First-principles data

alpha-W, ε_biax = -2% in the (001) plane | PBE (remark: doubtful) | ΔE vs. the undeformed cell 22.39 meV atom⁻¹
Zr3Te2S [R32, #155], ε_biax = +1.6% in the (0001) plane | PBE | ΔE vs. the undeformed cell 4.627 meV atom⁻¹ | average of the two in-plane principal stresses (tension taken as positive) 2.264 GPa
ordered MoS0.5Se1.5 [P2/m, #10], [010]–[001] shear strain: +3% | MACE-MPA-0+D3(BJ) (machine-learned potential) | ΔE vs. the undeformed cell 0.616 meV atom⁻¹ | tangential stress 0.319 GPa
ordered Ge0.125Sn0.875 [P-43m, #215], +0.8% uniaxial deformation along [110] | PET-OMat-S (machine-learned potential) | ΔE vs. the undeformed cell 0.295 meV atom⁻¹ | uniaxial stress (tension positive) 0.380 GPa
ordered Ge2.5Si0.5N4 [Pm, #6], -2% uniaxial deformation along [001] | MACE-MPA-0 (machine-learned potential) | ΔE vs. the undeformed cell 2.568 meV atom⁻¹ | uniaxial stress (tension positive) -3.517 GPa
InAlB2N4 [Pm], +3% biaxial strain in the (010) plane, other dimensions held | PBE | ΔE vs. the undeformed cell 22.90 meV atom⁻¹ | average of the two in-plane principal stresses (tension taken as positive) 11.54 GPa
GeO2 [C2/c, #15], (001) biaxial strain, ε_∥ = +1.6%, ε_⊥ = 0 | PBE | ΔE vs. the undeformed cell 1.349 meV atom⁻¹ | average of the two in-plane principal stresses (tension taken as positive) 1.156 GPa
LiInBr2I2 [P2/m, #10], (100) biaxial strain, ε_∥ = +2%, ε_⊥ = 0 | PET-OMAD-S+D3(BJ) (machine-learned potential) | ΔE vs. the undeformed cell 3.851 meV atom⁻¹ | average of the two in-plane principal stresses (tension taken as positive) 1.022 GPa
ZrO2 [P42/nmc, #137], +1% uniaxial deformation along [001] | rigid-ion Morse (force field) (remark: doubtful) | ΔE vs. the undeformed cell 2.158 meV atom⁻¹ | uniaxial stress (tension positive) 6.263 GPa
TiW3 [P2/m, #10], -1.5% uniaxial deformation along [001] | PET-MAD-S 1.6 (machine-learned potential) | ΔE vs. the undeformed cell 2.824 meV atom⁻¹ | uniaxial stress (tension positive) -3.760 GPa
In8P7As [Cm], -3% biaxial strain in the (010) plane | GFN1-xTB (tight binding) | ΔE vs. the undeformed cell 15.97 meV atom⁻¹ | average of the two in-plane principal stresses (tension taken as positive) -3.164 GPa
ordered Hf0.5Ti0.5WO4 [Pmmm, #47], (010) biaxial strain, ε_∥ = -2.4%, ε_⊥ = 0 | PET-OMat-S (machine-learned potential) (remark: doubtful: it relaxed to a cell whose proportions differ from the given one's by over 8%) | ΔE vs. the undeformed cell 27.18 meV atom⁻¹ | average of the two in-plane principal stresses (tension taken as positive) -15.99 GPa
ordered TiSe0.25S1.75, nanosheet, uniaxial ε = -0.75% along the shortest lattice translation | GFN1-xTB (tight binding) (remark: doubtful: the cells may differ in a second way, such as a distortion that only some of them made, so their differences needn't come from the stated change) | ΔE vs. the undeformed cell 0.142 meV atom⁻¹ | uniaxial membrane stress (negative in compression) -0.328 N/m
Co5Pd [R32, #155], -3% [1-100] uniaxial strain, lateral dimensions fixed | PBEsol (remark: doubtful) | ΔE vs. the undeformed cell 12.84 meV atom⁻¹
ReSSe [P-3m1, #164], ε_biax = +1% in the (0001) plane | PBE+D3(BJ) (remark: doubtful) | ΔE vs. the undeformed cell 1.683 meV atom⁻¹
Ti3V2Si3 [P63/mcm, #193], ε_biax = +3% in the (10-10) plane | CHGNet 0.3.0 (machine-learned potential) | ΔE vs. the undeformed cell 15.58 meV atom⁻¹ | average of the two in-plane principal stresses (tension taken as positive) 5.800 GPa